Calculated properties

| formula | symmetry | case | functional | remark | result |
|---|---|---|---|---|---|
| gaseous InH2Me | - | name: dihydrido(methyl)indium | G0W0@ωB97X-D3(BJ)//ωB97X-D3(BJ) | - | ionisation energy of occupied level 1, counted from the highest, degenerate levels grouped 9.9 eV |
| AlN | - | complex formed by aluminum-site gallium and aluminum-site silicon, charge +1, C1 symmetry, atom: the defect's Si, with 4 N as neighbours | r2SCAN | - | Einstein frequency along the stiffest axis (all other atoms fixed) 559 cm⁻¹; second-highest vibrational wavenumber from the single-atom partial Hessian (all other atoms frozen) 555 cm⁻¹; single-atom vibrational frequency in the softest direction with all other atoms frozen 539 cm⁻¹ |
| hydroxylated α-Al2O3(0001), with 15.3 bridging OH per nm² | - | reaction O-AlMeCl* + O → O-AlCl(CH2)* + OH (hydrogen abstraction by a radical; following O-H* + AlMe2Cl → O-AlMeCl* + CH4; the grafted Al is bonded to one O and two OH of the surface), 1.37 nm² cell | HSE06-D3(BJ)//r2SCAN+rVV10 | - | E_LUMO − E_vac of the slab after reaction, with any gaseous byproduct removed -2.52 eV |
| Mo_4 cluster on the hydroxylated (-111) surface of monoclinic HfO2 with 2.3 nm⁻² terminal OH and 2.3 nm⁻² bridging OH | - | putative global minimum, unreacted with the surface | PBEsol | the same calculation in r2SCAN+rVV10 missed its lab check; the intact adatom is only metastable; rests on an intact structure that is metastable against reacting with the surface; a cluster reacted with the surface in this method | −E_form per atom of the adsorbed cluster, relative to isolated adatoms (positive = stable) 2.33 eV |
| amorphous silicon nitride with excess silicon and 13 at.% incorporated H (SiN:H, simulated as Si52N56H16) | - | reaction Si-H + HBr → Si-Br + H2 of one molecule with one Si-H bond, at one 1.5 Å bond picked for a low transition state and for a low product, with the attacked Si bonded to 1 H, 2 N and 1 Si, and the leaving H to 1 Si | r2SCAN+rVV10 | barely checked against measurements; the glass is a bond-switching model; probably about 0.2 eV too low, to judge by coupled cluster on molecules | barrier height ΔE‡ relative to the infinitely separated molecule and glass -0.03 eV; activation energy E_a from the lowest-energy pre-reaction state at the bond 0.30 eV |
| the Σ3 (55-1)/(117)[1-10] asymmetric tilt grain boundary in CsCl-type IrAl | - | - | LAK + Landauer transport | the same calculation in r2SCAN missed its lab check on pure metals' clean boundaries; a lower structure may exist; may not be converged | AR 10.9 fΩ m²; mean probability of electron backscattering into the (55-1) grain for incidence from that grain 75.2 %; mean probability of electron backscattering into the (117) grain for incidence from that grain 76.0 %; Landauer G/A 0.06962 ×10¹⁵ S/m² |
| Mg-Sn codoped zincblende AlN with 16.7% and 16.7% of the cations replaced, respectively | - | σ = 0, single SQS configuration, Al32Mg8Sn8N48 | PBEsol | not checked against measurements | lattice parameter a 4.518 Å |
| HfO2/SiO2 on Si0.75Ge0.25(001) strained to Si | - | Si atom (bonded to 2 O at 1.64 to 1.67 Å and 2 Si at 2.34 to 2.39 Å; bonded to the added O; 0.4 Å into the Si0.75Ge0.25 from the Si0.75Ge0.25/SiO2 interface at the channel's upper face) at an O vacancy with added H and OH (charge 0; 0.2 Å into the amorphous SiO2 from the Si0.75Ge0.25/SiO2 interface at the channel's upper face) in a stack | PBEsol ΔSCF on HSE06 geometries | atoms' shifts narrowly missed their lab check; one small model of the interface; the alloy is an ordered stand-in; the frozen core made Si's shifts 12% too large in test molecules | Si 2p core-level shift relative to the same atom in the defect-free structure 0.09 eV; Si 2p ΔBE, initial-state part (with defect minus without, same atom) 0.11 eV; screening part of the defect-induced Si 2p core-level shift (same atom, with vs. without the defect) -0.02 eV |
| Be-Si co-doped wurtzite GaN with 25% Be and 25% Si on the cation sites | - | zero stress, one Ga24Be12Si12N48 SQS supercell, coherent switching path through the planar layered-hexagonal structure | PBEsol | not checked against measurements | energy barrier for polarization reversal 456.9 meV per formula unit; total energy change on polarization reversal with the dopant configuration frozen 0.9 meV per formula unit; spontaneous polarisation along c, taken as half the switched charge 146.8 μC/cm2 |
| aqueous cleavage of the Si-Si bond of Si(OH)2-Si on an edge of a ten-atom silicon cage capped with H, as on a (100) face (a cluster model of silicon), by OH⁻ with N(CH3)4⁺ | - | 3 additional explicit water molecules, 1 M preassociated etchant, associative pathway | r2SCAN-D4/SMD//B3LYP-D4 | this method missed its lab check | Gibbs energy of activation at 25 °C taken as the largest increase from the reactants or any preceding minimum 59.6 kJ mol⁻¹; per-bond log10 TST rate (rate in s⁻¹) for 1 M preassociated etchant at T = 25 °C 2.4 |
| amorphous Ga-Zn oxide (Ga:Zn = 2:1) | - | mean spectrum of 8 random O atoms, defect-free, quenched sample 2, 1 eV broadening, energy scale calibrated to ZnO's measured peak | LAK with a full core hole on r2SCAN geometries | such values missed their lab check; a learned potential made the glass | O K-edge XANES onset energy at σ = 0.25 Mb 532.40 eV; O K-edge absorption centroid position in the 528–548 eV window 538.65 eV; energy of the absorption maximum in the single-peaked O K-edge spectrum 535.0 eV |
| Al2Cu | No. 140 | freestanding 1.12-nm-thick (101)-oriented thin film, 18 atomic planes, both surfaces ending in Al 0.34 Å above the adjacent Cu plane as cut, ordered Cl overlayer adsorbed on the upper surface at a coverage of 4.3 atoms nm⁻² | r2SCAN | not checked against measurements; for the clean film: partly reconstructed from the ideal cut | adsorption energy per Cl atom relative to ½ Cl2 (negative = bound, no ZPE) -2.56 eV |
| amorphous-phase As2Se3 | - | one CH4 molecule, TS geometry at one supercell's bottleneck, centred 2.14 Å from the nearest atom of the empty host, with a closest H–As contact of 2.55 Å | r2SCAN+rVV10 | a learned potential made the glass; one of the path's saddles is unconfirmed, so the barrier may be too low; a lower path may be missing | molecular Bader charge -0.05 e; maximum intramolecular bond length d_max 1.092 Å; maximum host-atom displacement 1.04 Å; glass-network distortion energy ΔE_dist 0.59 eV |
| InAl3As4 | P-43m | Pb on Al's site, an ordered alloy | HSE06 | - | nearest-neighbour Pb–As distance, charge state +1 2.66 Å; Pb off-site displacement, q = +1 0.01 Å; nearest-neighbour Pb–As distance, charge state 0 2.75 Å; Pb off-site displacement, q = 0 0.01 Å; nearest-neighbour Pb–As distance, charge state -1 2.82 Å; Pb off-site displacement, q = -1 0.17 Å |
| beta-Ga2O3 | C2/m | Br on O's site, on the O site with 3 Ga neighbours at a mean 1.91 Å, net spin 0 μB at charge +3 and 1 μB at charge +2 | HSE06 + one-dimensional multiphonon theory | one charge is never the lowest (negative U); from an extrapolated curve; other routes probably dominate; such values missed their lab check badly, and real capture can be far faster | electron capture cross-section σ_n at 300 K via direct multiphonon emission, defect charge q = +3 before capture 4.7e-15 cm²; electron capture cross-section σ_n at 150 K via direct multiphonon emission, defect charge q = +3 before capture 4e-15 cm²; electron capture cross-section σ_n at 450 K via direct multiphonon emission, defect charge q = +3 before capture 6.6e-15 cm²; direct multiphonon rate coefficient for electron capture at T = 300 K into the defect with initial charge q = +3 1.1e-07 cm³/s; thermal activation energy of σ_n near 300 K, electron capture at q = +3 0.02 eV |
| the gas-phase ligand exchange HfH2Cl2 + BH3 → HfH3Cl + BH2Cl | - | - | ωB97X-D3(BJ) | - | Hf-H bond length in the first product (bond formed by the reaction) 1.85 Å; MBO(Hf–H) for the new bond in the first product 0.97; Hirshfeld charge q(Hf) in the first product 0.72 e |
| a-InZnO (In:Zn = 1:1) | - | Zn atom (bonded to 4 O; 3.89 Å from the defect) at an O vacancy (charge +2; the missing O was bonded to 2 In and 2 Zn; nearest metals Zn at 2.1 Å, Zn at 2.2 Å, In at 2.3 Å, In at 2.8 Å and In at 3.3 Å) | r2SCAN | such values missed their lab check; a learned potential made the glass | ⁶⁷Zn quadrupolar coupling constant C_Q 27.1 MHz; EFG asymmetry parameter η 0.65 |
| pristine (111) facet of Al | - | ordered monolayer of the thiol C11H25NS (R-SH → RS* + ½ H2, R = 11-aminoundecyl), 4.84 molecules/nm², 1 per cell | r2SCAN+rVV10 on rev-vdW-DF2 geometries | not checked against measurements | work function of the unfunctionalized surface 4.21 eV |
| gaseous PdCp(NH2) | - | name: amido(cyclopentadienyl)palladium | binary-encounter-Bethe (BEB) theory on G0W0 levels//ωB97X-D3(BJ) | not checked against measurements | electron-impact total ionization cross section (TICS) at 8 eV 0.0893 Å²; electron-impact total ionization cross section (TICS) at 10 eV 0.944 Å²; electron-impact total ionization cross section (TICS) at 12 eV 2.39 Å²; electron-impact total ionization cross section (TICS) at 15 eV 4.97 Å²; electron-impact total ionization cross section (TICS) at 20 eV 9.56 Å²; electron-impact total ionization cross section (TICS) at 30 eV 16.0 Å² |
| amorphous Si3N4 at surface coverages of 4.3 nm⁻² for NH2 and 4.3 nm⁻² for NH | - | band of the rock of NH2 bonded to Si (3 modes per cell) at the reacting site before the step N-H* + Hf(NMe2)4 → N-Hf(NMe2)3* + HNMe2, 1.2 nm² surface cell | rev-vdW-DF2 | not checked against measurements; one small patch, and a learned potential made the glass | infrared intensity per cell for polarization perpendicular to the surface 6.2 km/mol |
| amorphous In-Ga-Zn oxide (In:Ga:Zn = 1:3:2) | - | O vacancy holding one H (charge +1) | r2SCAN | not checked against measurements; a learned potential made the glass; with the core hole its sign may differ; some sites include a lasting rearrangement of the glass | 1σ dispersion of the initial-state O 1s binding energy shift among 24 sites, averaged per site over O within 4 Å of the defect, relative to the same atoms without the defect 0.12 eV |
| Al7BN8 | No. 8 | interstitial tungsten atom, ordered phase of the alloy | DD-RSH-CAM | this charge state isn't settled | nearest-neighbour W–B distance, charge state -2 1.88 Å; nearest-neighbour W–B distance, charge state -3 1.90 Å |
| amorphous-phase Ta2O5 | - | reaction Ta-O + HBr → Ta-Br + H-O of one molecule with one Ta-O bond, one bond chosen for a low-lying TS, d(Ta–O) = 2.01 Å, ∠Ta–O–Ta = 100° and 141° from this bond, 5 O on the attacked Ta, 3 Ta on the leaving O | PBE0-D3(BJ) on r2SCAN+rVV10 geometries | not checked against measurements; a learned potential made the glass; the search is unsure in glasses with a metal | E(pre-reaction complex) − E(empty glass) − E(free molecule) 0.32 eV |
| amorphous Ga-Zn oxide (Ga:Zn = 1:2) | - | O atom (bonded to 1 Ga and 2 Zn; 3.48 Å from the defect) at an O vacancy (charge 0; the missing O was bonded to 1 Ga and 2 Zn; nearest metals Ga at 1.5 Å, Zn at 1.5 Å, Zn at 1.9 Å, Ga at 3.0 Å and Zn at 3.3 Å) | r2SCAN | not checked against measurements; a learned potential made the glass; with the core hole its sign may differ | initial-state oxygen 1s core-electron binding energy minus its mean value in the film without defects -0.26 eV; initial-state O 1s core-level binding energy shift relative to the same atom in the defect-free structure -0.08 eV |